r2SCAN meta-GGA gives monoclinic Ta5NbC6 (C2/m) a width of hyperbolic range of 0.00 eV.
r2SCAN+rVV10 predicts that rhombohedral YTa6Cl18 (R-3) has an electron density of states mass of 12 m_e, an effective density of conduction states at 300 K of 1e+21 per cm³, a hole density of states mass of 9.6 m_e and an effective density of valence states at 300 K of 7.5e+20 per cm³.